Q: What does r2SCAN+rVV10 give for the (100) surface of Ti2Co2Pd in P4/mbm (10.1 Å film)?
A: The theoretical Eg is 0.00 eV.

Q: What does rVV10 give for an ultrathin sheet of Sb3Se4 in R-3m, #166 (1-layer)?
A: The theoretical Eg is 0.00 eV.

Q: What does HSEsol give for the (110) surface of Zr5RuCo4 in P4/mmm (9.0 Å film)?
A: The theoretical Eg is 0.00 eV.

Task: estimate the PBEsol+SOC result for an ultrathin sheet of CrCl3.
Answer: theoretical Eg 1.76 eV

Q: What does AM05 give for ordered Sn0.5Si0.3Ge0.2 in Cm, #8?
A: The theoretical Eg is 0.00 eV.

Q: What does PBE0@PBE give for ordered Al1.5In0.5O3 in Cm, #8?
A: The theoretical Eg is 5.79 eV.

Task: estimate the optPBE-vdW result for the (110) surface plane of Zn2Ag8Sc in C2/m, #12 (film thickness 7.9 Å).
Answer: theoretical Eg 0.00 eV

Q: What does r2SCAN+SOC give for NiBaGe in Pnma, #62?
A: The theoretical Eg is 0.00 eV.

Task: estimate the HSE06+D3(BJ) result for MoW2NbS8 in Pm, #6.
Answer: theoretical Eg 0.00 eV

Task: estimate the HSE06 hybrid DFT result for the (110) surface plane of PdNbTiHf in P4mm, #99 (film thickness 11.5 Å).
Answer: theoretical Eg 0.00 eV

Q: What does HSEsol give for the (110) surface of K5AuI4 in I4/mmm (13.9 Å film)?
A: The theoretical Eg is 3.66 eV.

Q: What does HSE06 hybrid DFT give for Al3Pd in Pnma, #62?
A: The theoretical Eg is 0.00 eV.

Task: estimate the rev-vdW-DF2 result for the (100) surface plane of Sn2Co4YGe4 in I-42m, #121 (film thickness 9.8 Å).
Answer: theoretical Eg 0.00 eV

Q: What does HSE06 hybrid DFT give for MoTiGe4 in F222, #22?
A: The theoretical Eg is 0.00 eV.

Q: What does HSE12 give for the (110) surface plane of ordered Mg0.5Hg0.5Se in I-42d, #122 (film thickness 10.6 Å)?
A: The theoretical Eg is 2.51 eV.

Q: What does HSE06 hybrid DFT give for Ga4CoRh3 in P4/mmm, #123?
A: The theoretical Eg is 0.00 eV.